Calculated properties

| Compound | Space group | Functional | Result |
|---|---|---|---|
| HfCoGa₅ | P4/mmm | r2SCAN | NN Co–Ga separation 2.42 Å; nearest-neighbour Ga–Ga distance 2.57 Å; NN Hf–Ga separation 2.85 Å |
| SrCa₂YSe₄ | P2/m | r²SCAN+rVV10 | NN Ca–Se separation 2.91 Å; NN Y–Se separation 2.92 Å; NN Sr–Se separation 3.02 Å |